DFT results

| crystal | symmetry | functional | mixing energy relative to Ta3Mo5 and Ta3Nb5 in the Im-3m structure [meV per atom] | Poisson's ratio ν_H in the Hill approximation | longitudinal wave speed c_L in a polycrystal [km/s] | polycrystalline transverse sound velocity [km/s] | elastic Debye temperature θ_D [K] |
|---|---|---|---|---|---|---|---|
| MoNb4Ta3 | Im-3m, no. 229 | PET-OMat-S (machine-learned potential) | 15.06 | 0.449 | 4.242 | 1.286 | 166.7 |